First-principles data

orthorhombic PdCd6 (#63) by r2SCAN => crystal density 9.02 g/cm³, energy above the convex hull of competing phases 8 meV atom⁻¹, E_coh per atom 1.68 eV atom⁻¹, total DOS at the Fermi energy 0.28 per eV per atom
monoclinic HgAu2SiSe3S (#8) by r²SCAN+rVV10 => crystal density 7.67 g/cm³, energy above the convex hull of competing phases 136 meV atom⁻¹, E_coh per atom 3.23 eV atom⁻¹
Ni3Cu13 (C2/m) by r2SCAN => crystal density 9.31 g/cm³, energy above the convex hull of competing phases 15 meV atom⁻¹, E_coh per atom 4.01 eV atom⁻¹, total DOS at the Fermi energy 0.40 per eV per atom
orthorhombic ScFeGe2 (#55) by r2SCAN => crystal density 6.50 g/cm³, energy above the convex hull of competing phases 9 meV atom⁻¹, E_coh per atom 4.59 eV atom⁻¹, total DOS at the Fermi energy 0.44 per eV per atom
tetragonal Ba4Zr3O10 (#139) by r²SCAN+rVV10 => crystal density 6.16 g/cm³, energy above the convex hull of competing phases 0 meV atom⁻¹, E_coh per atom 6.83 eV atom⁻¹
monoclinic Sr2Ag3Al (#8) by r2SCAN => crystal density 5.74 g/cm³, energy above the convex hull of competing phases 20 meV atom⁻¹, E_coh per atom 2.90 eV atom⁻¹, total DOS at the Fermi energy 0.62 per eV per atom
tetragonal barium triselenide (#113) by r²SCAN+rVV10 => crystal density 5.51 g/cm³, energy above the convex hull of competing phases -43 meV atom⁻¹, E_coh per atom 3.85 eV atom⁻¹; vs measured: density 5.52 g/cm³ (BaS3 type, X-ray powder diffraction)
orthorhombic BiTi8O7 (#65) by r2SCAN => crystal density 5.89 g/cm³, energy above the convex hull of competing phases 28 meV atom⁻¹, E_coh per atom 6.18 eV atom⁻¹, total DOS at the Fermi energy 0.43 per eV per atom
CuMn2O5 (C2/c) by r²SCAN+U => crystal density 5.38 g/cm³, energy above the convex hull of competing phases 71 meV atom⁻¹
rhombohedral Li2Ta4O11 (#167) by r2SCAN => crystal density 7.43 g/cm³, energy above the convex hull of competing phases 31 meV atom⁻¹, E_coh per atom 6.88 eV atom⁻¹
monoclinic Cd2Zn2TeSe3 (#5) by r²SCAN+rVV10 => crystal density 5.62 g/cm³, energy above the convex hull of competing phases 25 meV atom⁻¹, E_coh per atom 2.78 eV atom⁻¹
SrGa4O7 (C2/c) by r2SCAN => crystal density 4.65 g/cm³, energy above the convex hull of competing phases 4 meV atom⁻¹, E_coh per atom 5.06 eV atom⁻¹